First-principles data

orthorhombic B6Mn5 (space group Cmmm)
functional: r²SCAN
mean net atomic charge of Mn from Bader analysis: 0.76 e
mean net atomic charge of B from Bader analysis: -0.64 e

rhombohedral Al7Sr3Zn2 (space group R-3m)
functional: r²SCAN
mean net atomic charge of Sr from Bader analysis: 1.24 e
mean net atomic charge of Zn from Bader analysis: -1.03 e
mean net atomic charge of Al from Bader analysis: -0.24 e

BaNiScSe3 (space group P-1)
functional: r2SCAN+rVV10
mean net atomic charge of Ba from Bader analysis: 1.42 e
mean net atomic charge of Ni from Bader analysis: 0.31 e
mean net atomic charge of Sc from Bader analysis: 1.79 e
mean net atomic charge of Se from Bader analysis: -1.17 e

monoclinic Cu2InPd8 (space group C2/m)
functional: r²SCAN
mean net atomic charge of Pd from Bader analysis: -0.18 e
mean net atomic charge of Cu from Bader analysis: 0.27 e
mean net atomic charge of In from Bader analysis: 0.88 e

orthorhombic La2RhY (space group Cmcm)
functional: r²SCAN
mean net atomic charge of La from Bader analysis: 0.60 e
mean net atomic charge of Y from Bader analysis: 0.95 e
mean net atomic charge of Rh from Bader analysis: -2.14 e

tetragonal Ho5Ir4Si10 (space group P4/mbm)
functional: r²SCAN
mean net atomic charge of Ho from Bader analysis: 1.62 e
mean net atomic charge of Ir from Bader analysis: -2.09 e
mean net atomic charge of Si from Bader analysis: 0.03 e

orthorhombic AlCu3 (space group Pnma)
functional: r²SCAN
mean net atomic charge of Cu from Bader analysis: -0.49 e
mean net atomic charge of Al from Bader analysis: 1.48 e

monoclinic GeSb7Zr4 (space group Pm)
functional: r²SCAN
mean net atomic charge of Zr from Bader analysis: 1.47 e
mean net atomic charge of Ge from Bader analysis: -0.59 e
mean net atomic charge of Sb from Bader analysis: -0.75 e

monoclinic C10H2Ag4O8 (space group P2_1/c)
functional: r2SCAN+rVV10
mean net atomic charge of Ag from Bader analysis: 0.68 e
mean net atomic charge of H from Bader analysis: 0.13 e
mean net atomic charge of C from Bader analysis: 0.68 e
mean net atomic charge of O from Bader analysis: -1.22 e

cubic ErInPd2 (space group Fm-3m)
functional: r²SCAN
mean net atomic charge of Er from Bader analysis: 1.65 e
mean net atomic charge of Pd from Bader analysis: -0.95 e
mean net atomic charge of In from Bader analysis: 0.25 e

CdTiO3 (space group Pna21)
functional: r²SCAN
mean net atomic charge of Cd from Bader analysis: 1.36 e
mean net atomic charge of Ti from Bader analysis: 2.35 e
mean net atomic charge of O from Bader analysis: -1.24 e

triclinic C14H16O4 (space group P-1)
functional: r2SCAN+rVV10
mean net atomic charge of C from Bader analysis: 0.24 e
mean net atomic charge of H from Bader analysis: 0.08 e
mean net atomic charge of O from Bader analysis: -1.18 e